DFT-r2SCAN gives the recoil ejection of W from the surface of clean W(110) + 4.7 O/nm² (W kicked along the outward surface normal, bonded to the surface by 10 W-W and 2 W-O bonds, 1.15 Å beneath the topmost atom, 0.85 nm² supercell, T = 0 K) a pre-kick average length of its W-W surface bonds of 2.91 Å, a mean W-O bond length between it and the substrate before the kick of 2.09 Å, a QTAIM charge of the kicked W atom prior to the kick of 0.52 e, an average Bader charge on the bonded O neighbours prior to recoil of -1.05 e and an average Bader charge on the bonded W neighbours prior to recoil of 0.21 e.